ordered In0.25Ga0.75Te0.5S0.5 (No. 156), 6 GPa by r²SCAN+D3(BJ) => change in volume -12.38 %
ordered W0.5Mo0.5S1.5Se0.5 (No. 156), 4 GPa by r²SCAN+D3(BJ) => change in volume -6.148 %
TiCoPtGa (No. 119), 8 GPa by DFT (r2SCAN) => change in volume -3.485 %
ordered InSe0.75S0.25 (No. 160), 1.5 GPa by r²SCAN+D3(BJ) => change in volume -4.664 %
LaAg2Al2 (I4/mmm), at 1.5 GPa by DFT (r2SCAN) => change in volume -1.780 %
tI16-B2CO, 2.5 GPa by DFT (r2SCAN) => change in volume -0.827 %
Ca3La2 (No. 166), 2 GPa by DFT (r2SCAN) => change in volume -8.268 %
Ba2TaSnO6 (No. 123), 12 GPa by DFT (r2SCAN) => change in volume -8.423 %
GaAl2P2As (No. 156), 0.5 GPa by DFT (r2SCAN) => change in volume -0.586 %
Fe2Co (No. 139), 12 GPa by DFT (r2SCAN) => change in volume -5.285 %
Al3P2As (No. 156), 1 GPa by DFT (r2SCAN) => change in volume -1.130 %
wurtzite gallium monophosphide, 0.5 GPa by DFT (r2SCAN) => change in volume -0.563 %
B4CO4 (No. 82), 2.5 GPa by DFT (r2SCAN) => change in volume -0.920 %
Ta2CoAl3 (No. 166), 2.5 GPa by DFT (r2SCAN) => change in volume -1.296 %
MoN2 (P63/mmc), at 5 GPa by DFT (r2SCAN) => change in volume -1.431 %
SnGe6Si (P3m1), at 1.5 GPa by DFT (r2SCAN) => change in volume -2.068 %